Simulation summary

We ran r²SCAN on the Cu_Al–Ti_Al defect pair in Al (space group Fm3̄m) (2.91 Å pair in a 108-site cell, parent sites 2.82 Å apart, 4 host atoms common to both first shells) and found that its shortest Ti-Al distance is 2.78 Å and its displacement of Ti off the lattice site is 0.01 Å.